{"formula": "Na3FeO4 (sodium iron oxide)", "sg": "P2/c, #13", "xc": "r2SCAN+U shifted to the HSE06 gap", "calculated offset of the absorption onset above the band gap [eV]": 0.10, "photon energy at which the direct absorption coefficient reaches 10 μm⁻¹ [eV]": 2.75, "direct optical absorption coefficient α at λ = 589 nm [per μm]": 0.00, "maximum theoretical PV efficiency for a 0.5-micrometer-thick absorber (direct absorption only) [%]": 11.3}
{"formula": "NbK2I4Br2", "sg": "C2/m, #12", "xc": "r2SCAN+rVV10 shifted to the HSE06 gap", "calculated offset of the absorption onset above the band gap [eV]": 0.09, "photon energy at which the direct absorption coefficient reaches 10 μm⁻¹ [eV]": 2.55, "direct optical absorption coefficient α at λ = 589 nm [per μm]": 0.75, "maximum theoretical PV efficiency for a 0.5-micrometer-thick absorber (direct absorption only) [%]": 18.3}
{"formula": "Zn2In2S5", "sg": "R3m", "xc": "r2SCAN+rVV10 shifted to the HSE06 gap", "calculated offset of the absorption onset above the band gap [eV]": 0.08, "photon energy at which the direct absorption coefficient reaches 10 μm⁻¹ [eV]": 2.32, "direct optical absorption coefficient α at λ = 589 nm [per μm]": 5.6, "maximum theoretical PV efficiency for a 0.5-micrometer-thick absorber (direct absorption only) [%]": 22.2}
{"formula": "Li2InPaBr8 (lithium indium protactinium bromide)", "sg": "P2/m, #10", "xc": "r2SCAN+rVV10 shifted to the HSE06 gap", "calculated offset of the absorption onset above the band gap [eV]": 0.31, "photon energy at which the direct absorption coefficient reaches 10 μm⁻¹ [eV]": 3.59, "direct optical absorption coefficient α at λ = 589 nm [per μm]": 9.0, "maximum theoretical PV efficiency for a 0.5-micrometer-thick absorber (direct absorption only) [%]": 22.1}
{"formula": "LaRhSe3 (lanthanum rhodium selenide)", "sg": "Pnma, #62", "xc": "r2SCAN shifted to the HSE06 gap", "calculated offset of the absorption onset above the band gap [eV]": 0.30, "photon energy at which the direct absorption coefficient reaches 10 μm⁻¹ [eV]": 1.36, "direct optical absorption coefficient α at λ = 589 nm [per μm]": 43, "maximum theoretical PV efficiency for a 0.5-micrometer-thick absorber (direct absorption only) [%]": 19.6}
{"formula": "Hg3PuTe2F6", "sg": "C2/m", "xc": "r2SCAN+rVV10 shifted to the HSE06 gap", "calculated offset of the absorption onset above the band gap [eV]": 0.40, "photon energy at which the direct absorption coefficient reaches 10 μm⁻¹ [eV]": 3.45, "direct optical absorption coefficient α at λ = 589 nm [per μm]": 0.00, "maximum theoretical PV efficiency for a 0.5-micrometer-thick absorber (direct absorption only) [%]": 7.7}
{"formula": "BaSI", "sg": "C2/m, #12", "xc": "r2SCAN+rVV10 shifted to the HSE06 gap", "calculated offset of the absorption onset above the band gap [eV]": 1.00, "photon energy at which the direct absorption coefficient reaches 10 μm⁻¹ [eV]": 5.17, "direct optical absorption coefficient α at λ = 589 nm [per μm]": 0.00, "maximum theoretical PV efficiency for a 0.5-micrometer-thick absorber (direct absorption only) [%]": 2.6}
{"formula": "RhSeCl", "sg": "P3m1", "xc": "r2SCAN+rVV10 shifted to the HSE06 gap", "calculated offset of the absorption onset above the band gap [eV]": 0.26, "photon energy at which the direct absorption coefficient reaches 10 μm⁻¹ [eV]": 2.64, "direct optical absorption coefficient α at λ = 589 nm [per μm]": 0.00, "maximum theoretical PV efficiency for a 0.5-micrometer-thick absorber (direct absorption only) [%]": 10.8}